First-principles data

At the r²SCAN+rVV10 level, trigonal AgGaSn2Bi4 (P3m1, No. 156) shows a net magnetic moment of 0.00 μB/atom.
At the r²SCAN level, orthorhombic MgCuAl4 (Cmcm, No. 63) shows a net magnetic moment of 0.00 μB/atom.
According to r²SCAN, monoclinic BaMgSn2Se6 (C2/c, No. 15) has a net magnetic moment of 0.00 μB/atom.
At the r²SCAN level, tetragonal SrLa3SbSe4 (P4/nmm, No. 129) shows a net magnetic moment of 0.00 μB/atom.
According to r²SCAN, tetragonal Mn6FeIr4Ga (I-4m2, No. 119) has a net magnetic moment of 0.32 μB/atom.
At the r²SCAN level, monoclinic Ti5Si2O (C2/m, No. 12) (remark: the magnetic order is undecided) shows a net magnetic moment of 0.00 μB/atom.
According to r²SCAN+U+rVV10, BiNi2AlO6 (Pna21) has a net magnetic moment of 0.00 μB/atom.
At the r²SCAN level, K3NiPt5 (P-3m1) shows a net magnetic moment of 0.00 μB/atom.
At the r²SCAN level, rhombohedral RhTi4N3 (R-3m, No. 166) shows a net magnetic moment of 0.00 μB/atom.
According to r²SCAN+U, monoclinic MoSbO4 (Cc, No. 9) has a net magnetic moment of 0.17 μB/atom.
At the r²SCAN+U level, rhombohedral CuFeHf2O6 (R3, No. 146) (remark: the magnetic order is undecided) shows a net magnetic moment of 0.50 μB/atom.
At the r²SCAN level, hexagonal Co3Rh5 (P63/mmc, No. 194) (remark: the magnetic order is undecided) shows a net magnetic moment of 0.83 μB/atom.
According to r²SCAN, monoclinic MgSiO3 (Cc, No. 9) has a net magnetic moment of 0.00 μB/atom.
At the r²SCAN level, rhombohedral CoPd5Ge3 (R3m, No. 160) shows a net magnetic moment of 0.15 μB/atom.
At the r²SCAN level, triclinic Ni6Ir (P-1, No. 2) shows a net magnetic moment of 0.76 μB/atom.
At the r²SCAN level, Y2Mn3Ge (R-3m) shows a net magnetic moment of 0.00 μB/atom.
According to r²SCAN+rVV10, triclinic LiVWO6 (P-1, No. 2) has a net magnetic moment of 0.00 μB/atom.
At the r²SCAN+rVV10 level, Mg5CBi2 (C2/m) shows a net magnetic moment of 0.00 μB/atom.
At the r²SCAN+rVV10 level, orthorhombic SnWO5 (Pnna, No. 52) shows a net magnetic moment of 0.00 μB/atom.
At the r²SCAN level, tetragonal Sc2Co2In (P4/mbm, No. 127) (remark: the magnetic order is undecided) shows a net magnetic moment of 0.37 μB/atom.
At the r²SCAN level, tetragonal ThFe4Al8 (I4/mmm, No. 139) shows a net magnetic moment of 0.00 μB/atom.
At the r²SCAN+U level, Li5CoO4 (Aea2) shows a net magnetic moment of 0.00 μB/atom.
According to r²SCAN+rVV10, monoclinic Ag4PtSe3 (C2/m, No. 12) has a net magnetic moment of 0.00 μB/atom.
At the r²SCAN+rVV10 level, orthorhombic BaMgSb2 (Pnma, No. 62) shows a net magnetic moment of 0.00 μB/atom.